DFT results

With r2SCAN, we obtain for Zn5Cu4Ru (No. 47) a cell volume per atom of 12.7 Å3/atom.

With r2SCAN, we obtain for Cs2CuF4 (I4/mmm) a nearest-neighbour Cu–F distance of 1.87 Å and a nearest-neighbour Cs–F distance of 3.08 Å.

Calculations on Gd6TeO12 (R-3) with HSE06 yield a computed bandgap energy of 4.47 eV.

With r2SCAN, we obtain for PtRh2Co2 (No. 12) a magnetization of 1.08 T and a spin polarization at the Fermi level of -31 %.